DFT results

rev-vdW-DF2 predicts that the band of the umbrella of CH3 bonded to three Ru (3 modes per cell) at the reacting site after the step AlMe2* → AlMe* + Me* (earlier: AlMe3 monomer dissociates at its bond to Me) on bare Ru(0001) surface (computational cell 1.0 nm² in area) (remark: not checked against measurements; one Me had left the Al atom beforehand, which the equation doesn't show; the product may have lower forms) has an integrated IR absorption intensity per cell, polarised along the surface normal of 33 km/mol.
HSE predicts that defect complex of C_O and H near the interface of amorphous HfO2 on amorphous In3GaZn2O8 (in the amorphous In3GaZn2O8, 2.5 Å away from interface 1) (remark: one site in one model) has a total spin magnetization in charge state +2 of 1 Bohr magnetons and a maximum on-site spin moment from Hirshfeld partitioning, on C, charge state +2 of 0.44 Bohr magnetons.
LAK on r²SCAN geometries gives an O atom (bonded to 3 In; 3.25 Å from the defect) at interstitial H (charge -1; as H on metal; nearest metals Ga at 1.8 Å, In at 2.1 Å, In at 2.3 Å, In at 3.0 Å and Ga at 3.3 Å) in a-In-Ga-O (cation ratio In:Ga = 1:1) (remark: such values missed their lab check; a learned potential made the glass; usually not the lowest form at this charge) a ¹⁷O NMR quadrupolar coupling parameter C_Q of 4.42 MHz.
HSE gives an adatom of Re on free-standing monolayer 2H-MoS2 (remark: the same atoms are lower as another defect; not checked against measurements) a binding energy of the free neutral atom to the sheet (positive if bound) of 0.98 eV.
r²SCAN predicts that an O atom (bonded to 1 In and 3 Zn at 1.97 to 2.22 Å) in amorphous In-Zn oxide (In:Zn = 2:1) (defect-free, quenched sample 4) (remark: such values missed their lab check; a learned potential made the glass; the sign means little, as η is near 1) has a ¹⁷O NMR quadrupolar coupling parameter C_Q of -1.87 MHz and an asymmetry parameter of the nuclear quadrupole interaction of 1.
DD-r²SCAN predicts that the Li_Ga-O_N complex in GaN (spin magnetic moments of 1 and 0 μB in charge states 0 and -1, respectively) (remark: such values missed their lab check) has an effective harmonic phonon energy of the q = 0 potential energy curve in the 0/-1 configuration coordinate diagram of 36 meV, a ΔE_rel at q = -1, initial geometry q = 0 of 0.87 eV, a SHR in charge state -1, from the geometry of charge state 0 of 18, an effective harmonic phonon energy of the q = -1 potential energy curve in the 0/-1 configuration coordinate diagram of 45 meV and a PL band width W(0 K) for electron capture by the 0 state of 0.48 eV.
GGA-PBEsol predicts that a single Ag adatom at a type-A step edge (square microfacet) of Ir(111) (remark: the same calculation in r2SCAN+rVV10 missed its lab check on barriers) has a migration barrier on the upper terrace, by hopping of 0.119 eV, a ledge diffusion barrier, hopping at the foot of the step of 0.417 eV, a step-descent barrier by hopping, from the upper step edge of 0.172 eV and an Ehrlich–Schwoebel barrier for hopping (step-descent saddle energy minus terrace saddle energy) of 0.038 eV.
r²SCAN predicts that nitrogen interstitial close to the SiO2/Si3N4 interface (site in a-Si3N4 at 5.9 Å from interface no. 1, coordinated by 3 Si in the +1 state and by 3 Si in the -1 state) (remark: one site in one model; shallow levels aren't counted; the defect moves or rebonds away from this site) has a stable charge state at the VBM of amorphous Si3N4 of 1 e and a thermodynamically stable charge state for EF at the a-Si3N4 CBM of -1 e.
PBEsol ΔSCF on HSE06 geometries predicts that a C atom (bonded to 1 C at 1.34 Å and 3 Si at 1.96 to 1.99 Å; bonded to the added C; 0.2 Å into the 4H-SiC from the interface) at interstitial C (charge +1; spin moment 1 μB; 1.1 Å into the amorphous SiO2 from the interface) in a stack of SiO2 on 4H-SiC(1-100) (remark: atoms' shifts narrowly missed their lab check; one small model of the interface; includes a wider rearrangement of the stack; atoms move off their sites) has a carbon 1s chemical shift excluding final-state screening, referred to the average photoemission line inside the defect-free SiC (4H polytype) of 2.14 eV and a C 1s CLS, final-state part (ref. mean line inside defect-free 4H-SiC) of 0.51 eV.
HISS gives an O vacancy with added 2 H near the interface of amorphous HfO2 on amorphous SiO2 (0.8 Å into the amorphous SiO2 from interface 1) (remark: one site in one model; the same calculation in HSE06 missed its lab check) a +2/0 CTL referenced to the VBM of amorphous HfO2 of 3.57 eV.
rev-vdW-DF2//r²SCAN+rVV10 predicts that the reaction PH3(g) + Cl* → PH2* + HCl(g) (exchange with a surface group; the molecule's H atom bonds to the surface group's Cl atom, and the rest of the molecule stays on the surface) at a surface In atom at the trench's edge on otherwise bare β2(2×4)-reconstructed InAs(001) surface (neighbouring As capped by H, 2.96 nm² simulation cell) (remark: not checked against measurements) has an adsorption energy of the reactant before it reacts (negative values mean binding) of -0.66 eV, a reaction energy ΔE, separated reactants → separated products of 1.03 eV, a reaction energy for the lowest-energy site found, between separated reactants and separated products of 0.63 eV, a pre-desorption reaction energy, from separated reactants to adsorbed products of 0.52 eV and a ΔE_des of the gaseous product of 0.51 eV.
HSE06 (partly with r²SCAN force constants) + T-matrix and Boltzmann transport gives Se_C in C (Fd-3m) (charge state +1, 1 unpaired electron, free-carrier scattering neglected, defect concentration 1 × 10²⁰ cm⁻³) (remark: the same calculation in r2SCAN missed its lab check on dopants that give free carriers; leaves out scattering by the defect's spin or reorientation; from a small supercell, whose images affect the defect strongly) a κ_lat(200 K) of 592 W/(m·K), a κ_lat(400 K) of 376 W/(m·K) and a κ_lat(600 K) of 361 W/(m·K).
HSE06 (relaxed in HSE06) gives O_i defect in amorphous Ga-Zn oxide, cation ratio Ga:Zn = 2:1 (at a site where it rests at charge 0 as a peroxide ion, with O bonded to Ga at 1.95 Å, Zn at 2.03 Å, Ga at 2.03 Å, and O bonded to Ga at 1.99 Å, Zn at 2.22 Å) (remark: a learned potential made the glass; not checked against measurements, and a related check on crystals missed; one site in one model; includes a lasting rearrangement of the glass; a lower form of another sort isn't counted) an effective electron–electron correlation energy U of -1.25 eV.
harmonic transition-state theory on r²SCAN+rVV10//rev-vdW-DF2 gives AlH(CH3)2(ads) → Al(CH3)2(ads) + H(ads) on Al-terminated Al3Ti(110), CH3CH(CH3)O-precovered at 3.6 nm⁻² (slab area 1.4 × 10⁻¹⁴ cm² per cell) (remark: the same calculation in rev-vdW-DF2 missed its lab check on clean surfaces' barriers; the layer rearranges into a higher form than its reference, and a lower one may exist; an adsorbed state may be short-lived; the barrier may be too low, as DFT didn't follow the whole path) a log₁₀ of the forward rate constant kf (s⁻¹) at 200 °C of 6.9, a log₁₀ of the forward rate constant kf (s⁻¹) at 300 °C of 8.1, a log₁₀ of the forward rate constant kf (s⁻¹) at 400 °C of 9.0 and a log10 of the site-normalized backward rate constant in s⁻¹ at unit coverages, 300 °C of -0.6.
r²SCAN predicts that the C_As-H_i complex in AlAs (charge -2, C2v symmetry, local vibrational mode: the 13th highest of 14, mostly of atoms other than the defect's H and C, in a phonon gap) (remark: its lab check passed, but had no case like this) has a wave number within the harmonic approximation of 246 cm^-1 and a vibrational frequency in the harmonic approximation with the defect's C labelled as ¹³C rather than ¹²C of 245 cm^-1.
HSE gives an As_2O≡Ga• centre near the interface of Al2O3 on cation-terminated In0.5Ga0.5As(001) (0.5 Å into the In0.5Ga0.5As from interface 2, the lower cation-terminated (001) face of In0.5Ga0.5As against Al2O3, total charge 0, reaction: Ga-F + H2O → Ga-OH + HF) (remark: one path at one site in one model; an end point may not be fully relaxed; the path dips below its start; the path dips below its end; not checked against measurements) an EFS − EIS of -0.17 eV.